Simulation summary

luzonite Ga3AlAs4, Zn interstitial (Zn_i), atomically ordered alloy
functional: DD-RSH-CAM
remark: a further charge may be stable; a lower state may be missing; the guest may have taken a host atom's site; this method missed its lab check
lowest charge state that is stable: 0.00 e

ZrSiO4 (I41/amd, #141), Cl interstitial (Cl_i)
functional: r2SCAN with HSE06 band edges
remark: a lower state may be missing; the carriers may be the host's own; a charge may not be stable; a further charge may be stable
lowest charge state that is stable: -2 e

Ga3AlP4 (P-43m, #215), Ag incorporated on the Al sublattice (AgAl), atomically ordered alloy
functional: r2SCAN with HSE06 band edges
lowest charge state that is stable: -2 e